When the reaction O-Zr(C5H5)(NMe2)2* + O3 → O-Zr(C5H5)(NMe2)(NMeCH2-OOOH)* (oxidant's insertion; following O-H* + ZrCp(NMe2)3 → O-Zr(C5H5)(NMe2)2* + HNMe2; the grafted Zr is bonded to one O of the surface) on hydroxylated α-cristobalite SiO2(101) with 4.9 single silanols per nm² (1.63 nm² surface cell) is calculated with r2SCAN+rVV10 (remark: not checked against measurements; an electron probably moves on adsorption; the surface has already gained unpaired spins), the adsorption energy before reaction (negative if bound) is -1.12 eV.
When a substrate-free ultrathin film of anatase-type TiO2 (parent space group I41/amd, (112) orientation, 6 cation layers) (1 O adsorbed as peroxide per 29 Å² cell on each surface) is calculated with r2SCAN+rVV10 (remark: not checked against measurements), the mean bond length of O bound to 2 cations (at the surface) is 1.84 Å, the mean Bader charge of O bound to 2 cations (at the surface) is -1.04 e, the mean bond length of O bound to 3 cations (at the surface) is 1.95 Å, the mean Bader charge of O bound to 3 cations (at the surface) is -1.16 e, the mean bond length of peroxide O bound to 2 cations (at the surface) is 2.02 Å and the mean Bader charge of peroxide O bound to 2 cations (at the surface) is -0.57 e.
We ran r2SCAN+rVV10//rev-vdW-DF2 on the tungsten chloride WCl5 in C2/m, monoclinic (remark: not checked against measurements; open d shells are described poorly without a U) and found that its formation energy is -1.10 eV/atom. In experiments on it, the formation enthalpy is -515 kJ/mol (298 K).
We ran GGA-PBEsol on Mg-doped, O-deficient tetragonal Hf0.5Zr0.5O2 (P42/nmc) with Mg on 3.12% of cation sites and compensating vacancies on 1.56% of O sites (epitaxially strained to the (111) plane of the polar phase at -2% biaxial strain, in its own lowest-energy orientation, single Zr16Hf15MgO63 SQS) (remark: the same calculation in r2SCAN+rVV10 missed its lab check; the tetragonal cell is distorted, and is tetragonal only on average) and found that its energy relative to the polar Pca21 film is 12.1 meV per formula unit.
When single Sb atom on freestanding monolayer 1H-WSe2 with one W and three adjacent Se atoms removed from the upper face is calculated with HSE06+rVV10 on r2SCAN+rVV10 geometries (remark: not checked against measurements; leaving the opening costs more), the barrier to pass through the sheet from where it lands (from above) is 1.27 eV and the barrier to pass through the sheet from where it lands (from below) is 1.12 eV.
We ran binary-encounter-Bethe (BEB) theory on Hartree-Fock orbitals with an ωB97M-V threshold on gaseous AsHMe2 (name: dimethylarsine) (remark: not checked against measurements) and found that its total electron-impact ionization cross section at 70 eV is 10.3 Å², its total electron-impact ionization cross section at 100 eV is 9.80 Å², its total electron-impact ionization cross section at 200 eV is 7.47 Å², its total electron-impact ionization cross section at 500 eV is 4.24 Å² and its total electron-impact ionization cross section at 1000 eV is 2.53 Å².
When the dissociation of adsorbed O2 into 2 O adatoms on Ru(0001) at an acetylacetonate coverage of 1.9 nm⁻² (1.59 nm² cell, acac: acetylacetonate) is calculated with harmonic transition-state theory on optB88-vdW//rev-vdW-DF2 (remark: the same calculation in rev-vdW-DF2 missed its lab check on clean surfaces' barriers; no saddle, as the path falls straight to the products), the log10 of the backward rate constant in s⁻¹ (300 °C, per site at unit coverages) is -15.9.
We ran DD-r2SCAN on H at an interstitial site paired with an O vacancy defect (H(i)–Vac(O)) in indium gallium zinc oxide InGaZnO4 in P2/m, monoclinic (cation-ordered model, O sublattice site surrounded by 1 Ga + 3 In at 2.15 Å on average, spin moment 0 μB at charge +3 and 1 μB at charge +2, higher-energy local minimum at charge +2) (remark: one charge is never the lowest (negative U); the pair isn't bound at some charges; an unsure charge correction; from an extrapolated curve; such values missed their lab check) and found that its relaxation energy (charge +2, from the geometry of charge +3) is 0.85 eV and its Huang Rhys factor (charge +2, from the geometry of charge +3) is 34.
When the aqueous equilibrium [Ce(H2O)8]³⁺ + C2H4NO2⁻ ⇌ [Ce(C2H4NO2)(H2O)7]²⁺ + H2O (ligand, in any protonation state: glycinate) is calculated with LC-ωPBE-D3(BJ)/SMD//B3LYP-D4 with no outer waters (remark: the same calculation in ωB97M-V/SMD missed its lab check; the method's mean absolute error on like measurements is 8.8 log units), the log10 of the binding constant at 25 °C is 7.2.
We ran optB88-vdW//rev-vdW-DF2 on the reaction Mo((CH3)3CN)2(N(CH3)2)2(g) + NH3(g) → Mo(s) + 5 CH3NCH2(g) + 2 CH4(g) (remark: this method missed its lab check, putting depositions too far uphill) and found that its electronic reaction energy is 5.12 eV, its reaction free energy with each gas at 1 bar (200 °C) is 0.85 eV, its reaction free energy with each gas at 1 bar (300 °C) is 0.07 eV and its reaction free energy with each gas at 1 bar (400 °C) is -0.71 eV.
We ran DLPNO-CCSD(T)/CBS//B3LYP-D4 plus ωB97M-V/SMD solvation with no outer waters on the ligand-exchange equilibrium [CrO2F(OH)] + HF ⇌ [CrO2F2] + H2O in water (remark: not checked against measurements, and ωB97M-V/SMD's mean absolute error on binding constants is 8.1 log units; a large T1 diagnostic) and found that its log10 of the equilibrium constant at 25 °C is -2.4.
We ran PBE0-D3(BJ)//ωB97X-D3(BJ) on the gas-phase dissociation Sb(NMe2)2 → Sb(NMe2) + NMe2 (remark: not checked against measurements; a ground state's spin is unsure) and found that its bond dissociation energy at 0 K is 1.99 eV.
When the reaction Zr* + 4 F* → Zr vacancy + ZrF4(g) at a top Zr atom (originally bonded to 6 F) on β-ZrF4 (100) surface (1.54 nm² surface cell) is calculated with ωB97M-V//r2SCAN+rVV10 (remark: not checked against measurements), the desorption energy of the etch product is 3.49 eV.
We ran harmonic transition-state theory on RPBE//rev-vdW-DF2 on the elementary step CH3OH* → CH2OH* + H* on CO-covered Rh(111) with 9.9 preadsorbed CO per nm² (surface cell area 1.01 nm²) (remark: the barrier may be too high, as the path starts above the reactants' lowest state; any barrier to entering the layer is left out) and found that its log10 of the reaction probability per collision from the gas (300 °C, if the layer doesn't block it) is -15.1.
We ran r2SCAN+rVV10 on pseudomorphic Rh on Nb(110) and found that its lower principal misfit strain (positive if stretched) (against its own fcc (111)) is 0.4 %, its higher principal misfit strain (positive if stretched) (against its own fcc (111)) is 23.0 % and its biaxial misfit strain (positive if stretched) (against bcc (110) at the same volume per atom) is 9.5 %.
We ran r2SCAN+rVV10 on bis(ethylcyclopentadienyl)ruthenium adsorbed on a full inhibitor layer of (dimethylamino)trimethylsilane (bound by SiMe3(NMe2) → SiC5H14N* + ½ H2; 2.0 per nm²) on bare W(110) surface (1.48 nm² supercell) (remark: not checked against measurements) and found that its molecular adsorption energy (negative if bound) is -0.65 eV.